First-principles data

clean C54 TiSi₂(001) surface, surface Ti atom (bonded to H and 7 Si, and to Si of the adsorbate; 0.1 Å above the adsorbate-free surface's top heavy atom) beside intact adsorbed SiH3Cl, coverage = 0.64/nm2 / PBEsol ΔSCF on r2SCAN+rVV10 geometries (remark: its lab check passed, but had no case like this; the thin slab distorts; the surface is metastable, as it has a lower form; at best metastable, as a reacted form is lower) / Ti 2p3/2 core-level shift with respect to the substrate line 0.47 eV